First-principles data

RPBE//rev-vdW-DF2 run on the reaction Si(CH3)(OH)* → SiCH3* + OH* on Ru(0001) (remark: not checked against measurements) finished: energy change of the surface reaction, each species adsorbed on its own = 0.29 eV
r2SCAN+rVV10 run on Ge(100)-(2×1), with one H on each dimer atom, band of the umbrella of CH3 bonded to N (2 modes per cell) at the reacting site after the step Ge-H* + SiMe3(NMe2) → Ge-NMe2* + SiHMe3, 1.3 nm² cell (remark: the product may have lower forms) finished: intensity-weighted harmonic frequency ΣI_iω_i/ΣI_i = 1436 cm⁻¹, harmonic wavenumber ν̃ of the deuterated analogue (D instead of H) = 1071 cm⁻¹
r2SCAN meta-GGA run on alpha-quartz silica (P3221, #154), interstitial O (O(i)), total magnetic moment 0 μB for q = 0 and 1 μB for q = -1 (remark: a lower electronic state was found; such energies were too low in their lab check) finished: vertical photoionization energy for electron emission from charge state -1 = 6.36 eV, vertical PL energy, valence band hole captured by the defect at q = -1 = 0.25 eV
r2SCAN meta-GGA run on H interstitial near Si3N4 on both polar faces of Al0.25Ga0.75N, 1.4 Å into the amorphous Si3N4 from interface 1, the metal face, (0001), of Al0.25Ga0.75N against Si3N4, bonded to 1 N at charge +1, bonded to 1 Si at charge -1, Fermi level at the VBM of Al0.25Ga0.75N, against H2 molecules (remark: one site in one model; not checked against measurements) finished: E_form(q = +1) = -2.21 eV
r2SCAN+rVV10 run on strontium-doped HfO2, monoclinic P21/c polymorph, 3.12% cation-site substitution, 1.56% of O sites vacant as compensation, film constrained in plane to the (111) net of the polar phase, biaxially strained by +2%, own lowest-energy orientation, alloy modeled by one Hf31SrO63 SQS (remark: not checked against measurements) finished: ΔE relative to the polar Pca2_1 film = -7.1 meV per formula unit
transition-state theory on optB88-vdW//r2SCAN+rVV10 run on bare Co(0001), reaction CoCp2 → C10H9Co* + H* (by C-H scission; CoCp2 = bis(cyclopentadienyl)cobalt) at a full inhibitor layer of aniline (bound by aniline → C6H6N* + ½ H2; 2.0 per nm²), less one molecule per cell,, 1.47 nm² cell, gas at 10 Pa (remark: not checked against measurements; an unconfirmed saddle; assumes that the H is carried off; its electronic state is in doubt; with estimated vibrations) finished: log10 of the net rate per site in s⁻¹ at 150 °C, ignoring competing reactions = 4.3, log10 of the net rate per site in s⁻¹ at 250 °C, ignoring competing reactions = 4.2, log10 of the net rate per site in s⁻¹ at 350 °C, ignoring competing reactions = 4.2
HSE06 on r2SCAN geometries run on a-InZnO (In:Zn = 1:2), In atom (neighbours O at 2.08, 2.08, 2.15, 2.18 and 2.23 Å; nearest metal Zn at 3.10 Å; 4.15 Å from the defect) at an O vacancy (charge +1; the missing O was bonded to 2 In and 2 Zn; nearest metals In at 1.7 Å, Zn at 2.2 Å, Zn at 2.5 Å, In at 2.6 Å and Zn at 2.9 Å) (remark: a learned potential made the glass; it may ionize in a larger cell; this form is never the stable one in HSE06) finished: l = 0 component of the spin population in the atom's PAW augmentation sphere = 0.002 electrons, p contribution to the atom's net spin in its projector augmented-wave (PAW) sphere = 0.001 electrons, d-projected spin population within the atomic PAW sphere = 0.001 electrons
r2SCAN+rVV10 run on bare Cu(111), reaction Mo(NMe2)4 → C8H23MoN4* + H* (by C-H scission; Mo(NMe2)4 = tetrakis(dimethylamido)molybdenum), 0.88 nm² cell (remark: not checked against measurements) finished: reaction energy with the products still adsorbed and the surface annealed, referenced to the separated reactants = -1.55 eV
ωB97M(2)//PBE0-D3(BJ) run on gas-phase reaction ZnMeEt → ZnHMe + C2H4 (remark: not checked against measurements) finished: ΔH_298K for the reaction = 104.4 kJ mol⁻¹
DLPNO-CCSD(T)/CBS//B3LYP-D4 plus ωB97M-V/SMD solvation with no outer waters run on aqueous-phase conversion of [Sn(OH)6]²⁻ to [Sn(C3H2O4)(OH)4]²⁻ with uptake of one C3H4O4 and release of 2 H2O, ligand, in any protonation state: malonate (remark: not checked against measurements, and ωB97M-V/SMD's mean absolute error on binding constants is 8.1 log units) finished: base-10 logarithm of the equilibrium constant at 25 °C = 17.0
r2SCAN-D4//ωB97X-D3(BJ) run on gas-phase EI fragmentation ScH2 + e⁻ → [ScH]⁺ + H + 2e⁻ (remark: not checked against measurements) finished: thermodynamic threshold energy at 0 K = 9.12 eV
scalar-relativistic r2SCAN run on single gas-phase pair of neutral In and Au atoms, lowest-energy electronic solution found, vs. two non-interacting atoms (remark: not checked against measurements) finished: potential energy of interaction with the atoms 1.5 Å apart = 35.64 eV, potential energy of interaction with the atoms 1.6 Å apart = 21.81 eV, potential energy of interaction with the atoms 1.8 Å apart = 6.795 eV, potential energy of interaction with the atoms 2 Å apart = 0.404 eV, potential energy of interaction with the atoms 2.2 Å apart = -2.187 eV, potential energy of interaction with the atoms 2.4 Å apart = -3.093 eV
r2SCAN+rVV10 run on amorphous Si2N2O with 1.7 NH2, 3.4 OH and 3.4 NH per nm², band of the N-H stretch of hydrogen-bonded NH bonded to two Si (mixed with the O-H stretch of hydrogen-bonded OH bonded to Si; the higher in wavenumber of 2 such; one mode per cell), 1.2 nm² cell (remark: not checked against measurements; one small patch, and a learned potential made the glass) finished: IR intensity per cell with the field normal to the surface = 3.4 km/mol
rev-vdW-DF2 with spin-orbit coupling run on a parallel bilayer of boron phosphide on MoS2 in AbA Ca stacking, sites lettered from the bottom, anions in capitals, strained to a common lattice (remark: not checked against measurements) finished: K-point valence band edge referenced to the upper vacuum level = -5.295 eV, VBM weight on layer 1 from the bottom = 8 %, VBM weight on layer 2 from the bottom = 92 %, K-point conduction-band minimum (CBM) measured from the upper-surface vacuum level = -4.366 eV, wavefunction weight on layer 1 from the bottom at the conduction band edge Ec = 11 %, wavefunction weight on layer 2 from the bottom at the conduction band edge Ec = 89 %
DFT (PBEsol) run on La-substituted wurtzite Al0.67Sc0.33N (16.7% cation-site substitution), film orientation (0001), +1% biaxial strain, Al24Sc16La8N48 simulation cell, one quasi-random structure (remark: the same calculation in r2SCAN+rVV10 missed its lab check) finished: kt² = 18.1 %
PBE0-D3(BJ)//ωB97X-D3(BJ) run on gaseous BCl2(OEt), name: dichloro(ethoxy)borane (remark: not checked against measurements; the ion is at best metastable) finished: vertical detachment energy (VDE) of the anion = 1.64 eV